compound	symmetry	case	method	remark	result
Cd6ZnTe7	R3m	-	PET-OMat-S (machine-learned potential)	-	wavenumber of the lowest-lying optical phonon at the Brillouin zone centre (negative if imaginary) 16.61 cm^-1; direction-averaged lattice contribution to the thermal conductivity at 300 K 3.543 W/(m·K); in-plane (⊥ c) lattice thermal conductivity at 300 K 3.418 W/(m·K); c-axis lattice thermal conductivity at 300 K 3.794 W/(m·K); average κ_L at 300 K (isotopically pure) 3.584 W/(m·K)
tetragonal BaZn2GeAs	I4mm, tetragonal	-	PBEsol	-	mass per unit volume 6.411 g/cm3; average nearest-neighbor distance ⟨d_NN⟩ 2.719 angstrom; lattice parameter a 4.275 angstrom; cell length c 11.78 angstrom; average As-site bond length (5 nearest neighbors) 2.703 angstrom
HfAlSi	P-62m	-	PBEsol	without LO-TO splitting	highest-frequency Γ mode without LO–TO splitting 393 cm^-1
rhombohedral ordered Mg0.6Zn0.4S	R-3m, rhombohedral	-	HSE06	without LO-TO splitting	highest-frequency Γ mode without LO–TO splitting 397 cm^-1
monoclinic ReMo2S3Se2Te	Cm, monoclinic	-	HSE06+D3(BJ)	doubtful: the cell and its end members may not have kept one structure	mixing energy relative to Mo3S3Se2Te and Re3S3Se2Te in the Cm structure 39.97 meV per atom
SnGe	P-6m2	-1% uniaxial strain along [0001]	LDA	-	volume 27.9 Å³/atom
tetragonal Ta-Ti-W compound Ta4TiW5	P4/mmm, tetragonal	-	PET-OMAD-S (machine-learned potential)	-	bulk elastic modulus 221 GPa
tetragonal Ni-Co compound NiCo4	I4/m, tetragonal	-	r²SCAN+rVV10	-	density of states within about 0.4 eV of the Fermi energy 0.891 states/eV per atom; spin polarization around the Fermi energy -69.10 %; maximum local spin moment 1.930 Bohr magnetons